Simulation summary

| Formula | Space group | System | Method | Remark | Work function Φ [eV] |
|---|---|---|---|---|---|
| cubic ZrAgZn$_2$(110) | #225 | 11.3 Å film | r²SCAN+SOC | - | 4.30 |
| Ti$_3$Fe$_2$Pd | - | (110) film, about 8 Å thick (on the ordered crystal's own axes), with Ru for the outermost Fe | AM05 | - | 4.09 |
| monoclinic LaRhGe(010) | #12 | 8.8 Å film | r²SCAN+SOC | - | 3.62 |
| tetragonal CaAlSi(100) | #109 | 12.6 Å film | r²SCAN+D3(BJ) | - | 3.67 |
| tetragonal Pd$_5$Ni(110) | #123 | 3.8 Å film | DFT-LDA | - | 5.33 |
| Fe2PdNi | I4/mmm | (100) surface, 5.4 Å film | DFT (PBEsol) | - | 4.74 |
| hexagonal ordered ScSe$_{0.5}$S$_{0.5}$(11$\bar{2}$0) | #194 | 9.2 Å film | SCAN+rVV10 | - | 3.01 |
| tetragonal Fe$_2$PtPdNi$_2$(101) | #123 | 10.2 Å film | HISS | doubtful | 4.45 |
| hexagonal Ni$_3$GeTe$_2$ | #194 | sheet, 1 layer | r²SCAN+rVV10 | - | 4.44 |
| Hf2AgCu | P4mm | (110) surface, 14.1 Å film | DFT (PBEsol) | - | 4.31 |
| orthorhombic V$_3$AsN(110) | #63 | 8.8 Å film | optB88-vdW | - | 3.99 |
| CaCrO3 | - | (001) film, about 8 Å thick, with Se for the outermost O | r2SCAN meta-GGA | - | 5.50 |
| tetragonal YCoRuGe$_2$(100) | #119 | 10.1 Å film | r2SCAN meta-GGA | - | 4.44 |
| monoclinic Ti$_3$GaAl$_2$(100) | #12 | 8.4 Å film | r2SCAN meta-GGA | - | 4.00 |
| MnFeB2 | Amm2 | (010) surface, 7.2 Å film | r²SCAN+rVV10 | - | 4.39 |
| orthorhombic CoSn$_4$(110) | #68 | 5.4 Å film | HSEsol | - | 4.48 |
| MgAu4Zn2Al | R-3m | (10-10) surface, 6.5 Å film | SG4 | - | 4.23 |
| orthorhombic Ti$_2$NbMo$_3$(010) | #38 | 8.7 Å film | DFT-LDA | - | 4.14 |
| CaMgYZn | F-43m | (110) surface, 7.8 Å film | DFT-LDA | - | 3.48 |
| WRh3 | Pmmn | (001) surface, 14.2 Å film | vdW-DF-cx | - | 5.13 |
| orthorhombic Mg$_2$Pt$_3$Al(010) | #65 | 12.3 Å film | r2SCAN meta-GGA | - | 4.56 |
| In2BiO5 | C2/c | (100) surface, 10.3 Å film | r2SCAN meta-GGA | doubtful: the cell's symmetry or starting geometry may have kept it from a lower structure | 5.61 |
| trigonal Rh$_3$NiGa$_2$(11$\bar{2}$0) | #164 | 6.3 Å film | r²SCAN+rVV10 | - | 4.80 |
| orthorhombic Ta$_6$W$_5$Al(001) | #71 | 13.6 Å film | HSE06 hybrid DFT | - | 5.09 |